Simulation summary

formula  symmetry  functional  result
Y3Cu8Al3  Immm  r²SCAN  formation energy -0.32 eV/atom
trigonal AsP  P-3m1, No. 164  r2SCAN+rVV10  interband ε2 (3 eV) 5.3; interband ε2 (5 eV) 12